Computed values

the reaction SiClI* → SiCl* + I* on Si-terminated C54-TiSi2(111)
functional: rev-vdW-DF2
d(Si–I) at the transition state for the bond being cleaved: 3.74 Å
magnitude of the TS imaginary frequency with the slab atoms held fixed: 28 1/cm
net Bader charge of the adsorbate at the transition state: -0.51 e
E_ZPE(TS) − E_ZPE(IS): -0.01 eV

surface reaction SiFI3(a) → SiFI2(a) + I(a) on the Si termination of hexagonal MoSi2(10-11)
functional: rev-vdW-DF2
d(Si–I) at the transition state for the bond being cleaved: 2.67 Å
magnitude of the TS imaginary frequency with the slab atoms held fixed: 48 1/cm
net Bader charge of the adsorbate at the transition state: -0.16 e
E_ZPE(TS) − E_ZPE(IS): -0.02 eV

SiH3I(a) → SiH3(a) + I(a) on the Si-terminated (111) face of CoSi2
functional: rev-vdW-DF2
d(Si–I) at the transition state for the bond being cleaved: 2.73 Å
magnitude of the TS imaginary frequency with the slab atoms held fixed: 174 1/cm
net Bader charge of the adsorbate at the transition state: -0.05 e
E_ZPE(TS) − E_ZPE(IS): -0.03 eV

SiI2* → SiI* + I* step on the Si-terminated RhSi(011) slab (MnP prototype, axes b < a < c)
functional: rev-vdW-DF2
d(Si–I) at the transition state for the bond being cleaved: 3.65 Å
magnitude of the TS imaginary frequency with the slab atoms held fixed: 126 1/cm
net Bader charge of the adsorbate at the transition state: 0.14 e
E_ZPE(TS) − E_ZPE(IS): -0.01 eV